{"formula": "BiGaCrO5", "sg": "#15", "xc": "r2SCAN+U", "remark": "has imaginary modes", "most imaginary phonon frequency [cm-1]": -214}